When C26H22N2O10S2 (P-1) is calculated with r2SCAN+rVV10, the field gradient Vzz (N) is 2.15 ×10²¹ V/m², the field gradient's asymmetry (N) is 0.12, the quadrupole coupling size (N) is 1.06 MHz, the highest NQR line (N) is 0.827 MHz, the field gradient Vzz (S) is 1.13 ×10²¹ V/m² and the field gradient's asymmetry (S) is 0.88. When Sr4BiS2 (Cmcm) is calculated with r2SCAN+rVV10, the electron density of states mass is 0.40 m_e, the effective density of conduction states at 300 K is 6.4e+18 per cm³, the distance to the next conduction band of its spin is 0.19 eV, the hole mass is 6.0 m_e, the hole density of states mass is 6.5 m_e and the effective density of valence states at 300 K is 4.2e+20 per cm³. When K2Na4Be2O5 (P42/mnm) is calculated with r2SCAN shifted to the HSE06 gap, the onset of direct absorption at 1 per μm is 4.63 eV, the calculated onset above band gap is 0.48 eV, the onset of direct absorption at 10 per μm is 5.77 eV, the direct absorption at 589 nm is 0.00 per μm and the efficiency of an ideal solar cell 0.5 μm thick by direct absorption is 0.0 %. When ordered Cs0.25Na0.75HgF3 (Im-3) is calculated with r²SCAN, the mean Bader charge (Cs) is 0.92 e, the mean Bader charge (Na) is 0.91 e, the mean Bader charge (Hg) is 1.32 e and the mean Bader charge (F) is -0.74 e. When Ra2CrNbO6 (Fm-3m) is calculated with r2SCAN+U, the largest spin moment within a sphere is 2.48 μB. When RhPt2Zn (P4/mmm) is calculated with r²SCAN, the field gradient Vzz (Rh) is -1.59 ×10²¹ V/m², the field gradient's asymmetry (Rh) is 0.00, the field gradient Vzz (Zn) is 0.39 ×10²¹ V/m², the field gradient's asymmetry (Zn) is 0.00, the quadrupole coupling size (Zn) is 1.15 MHz and the highest NQR line (Zn) is 0.345 MHz. We ran r2SCAN+rVV10 on CdSnBi2 (Fm-3m) (remark: elastically unstable) and found that its elastic constant (C11) is 45.9 GPa, its elastic constant (C12) is 59.6 GPa and its elastic constant (C44) is 12.0 GPa. When NaAg2IrCl8 (P2/m) is calculated with r2SCAN+rVV10, the mean Bader basin volume (Na) is 8.8 Å³, the mean Bader basin volume (Ag) is 17.8 Å³, the mean Bader basin volume (Ir) is 14.1 Å³ and the mean Bader basin volume (Cl) is 27.0 Å³. We ran r²SCAN on BaCu2Ga3 (Cmcm) and found that its mean Bader charge (Ba) is 1.14 e, its mean Bader charge (Cu) is -0.27 e and its mean Bader charge (Ga) is -0.20 e. When Y3Ni2RhIn3 (P-62m) is calculated with r²SCAN, the nearest neighbours (Rh–In) is 2.74 Å, the nearest neighbours (Ni–In) is 2.78 Å and the nearest neighbours (Y–Ni) is 2.97 Å. We ran r²SCAN on Ti5RuPd4 (P4/mmm) and found that its states at the Fermi level is 0.79 per eV per atom. We ran r2SCAN+rVV10 on Rb2MoSe4 (Pnma) and found that its hole mass (along b) is 0.60 m_e, its hole mass (along c) is 2.0 m_e and its hole mass (along a) is 3.4 m_e. We ran r2SCAN+rVV10 on La6GeSe4 (Cmcm) and found that its net magnetic moment is 0.2 μB/atom. When PtGe2 (P-1) is calculated with r²SCAN, the bulk modulus is 111 GPa. When Sc3Ir2Au (P4/mmm) is calculated with r²SCAN, the volume is 18 Å³/atom. When TlMg(SO4)2 (R-3) is calculated with r²SCAN, the electrons per atom (filled shells, O 2p) is 4.9 and the band centre from the valence band top (filled shells, O 2p) is -3.01 eV. When Cs2YScTe4 (P2/m) is calculated with r2SCAN+rVV10, the energy above hull is 9 meV/atom, the cohesive energy is 4.09 eV/atom, the density is 5.08 g/cm³ and the formation energy with spin-orbit coupling is -1.563 eV/atom. When La2Pt6Sb (C2/m) is calculated with r²SCAN, the shear modulus is 44.0 GPa, the Young's modulus is 120 GPa, the Poisson ratio is 0.37, the density is 14.4 g/cm³, the hydrostatic bulk modulus is 149 GPa and the universal anisotropy index is 0.32. We ran r²SCAN on BaAg2Au4 (I4/mmm) and found that its states at the Fermi level is 0.35 per eV per atom. We ran r2SCAN+rVV10 on CuSeCl (Cmce) and found that its net magnetic moment is 0.0 μB/atom. We ran r2SCAN+rVV10 on K3NpV2Se6 (C2/m) and found that its mean Bader charge (K) is 0.78 e, its mean Bader charge (Np) is 1.86 e, its mean Bader charge (V) is 1.37 e and its mean Bader charge (Se) is -1.16 e. We ran r²SCAN on CaZn4Ga3 (P4/mmm) (remark: metallic, and in good metals electrons carry most of the heat) and found that its bulk over shear modulus is 2.32, its longitudinal sound speed is 4.28 km/s, its transverse sound speed is 2.24 km/s, its mean sound speed is 2.51 km/s, its Debye temperature is 284 K and its minimum lattice thermal conductivity is 0.71 W/(m K). We ran r²SCAN on Rb3Ca2NpO6 (C2/m) and found that its site moments (Np) is 1.85 μB. We ran r²SCAN on ZrCuZn5 (P4/mmm) and found that its states at the Fermi level per eV per atom of its element (Zr 4d) is 1.30, its states at the Fermi level per eV per atom of its element (Cu 3d) is 0.079 and its states at the Fermi level per eV per atom of its element (Zn 3d) is 0.011. We ran r2SCAN+U+rVV10 on Tl4FeCl6 (Cc) and found that its largest spin moment within a sphere is 3.47 μB, its mean spin splitting in the top 1 eV of filled states is 0.017 eV, its mean spin splitting in the bottom 1 eV of empty states is 0.022 eV and its best other order less best altermagnet is -0.2 meV per magnetic atom. When SrAcTcN4 (P21/m) is calculated with r²SCAN, the distance to the next valence band is 0.00 eV. When ZrMn5Al7 (Cm) is calculated with r²SCAN, the states at the Fermi level per eV per atom of its element (Zr 4d) is 0.84, the states at the Fermi level per eV per atom of its element (Mn 3d) is 0.83 and the states at the Fermi level per eV per atom of its element (Al 3p) is 0.22. When BiCu3O2(SeO3)2I (Pmmn) is calculated with r2SCAN+rVV10, the sizes of spin moments (with spin-orbit coupling, Cu) is 0.66 μB and the net spin moment (with spin-orbit coupling) is 2.99 μB per formula unit. We ran r2SCAN+rVV10 on ThTl2Po3 (C2/m) and found that its nearest neighbours (Th–Po) is 3.20 Å and its nearest neighbours (Tl–Po) is 3.39 Å. We ran r²SCAN on fergusonite TbTaO4 and found that its elastic constant (C11) is 291 GPa, its elastic constant (C12) is 85.5 GPa, its elastic constant (C13) is 151 GPa, its elastic constant (C22) is 247 GPa, its elastic constant (C23) is 104 GPa and its elastic constant (C33) is 301 GPa. When Ba2In2Sn2P (C2/m) is calculated with r²SCAN, the bulk modulus is 31 GPa. We ran r2SCAN+rVV10 on K9Fe2S7 (P213) and found that its mean Bader basin volume (K) is 22.0 Å³, its mean Bader basin volume (Fe) is 14.6 Å³ and its mean Bader basin volume (S) is 38.1 Å³.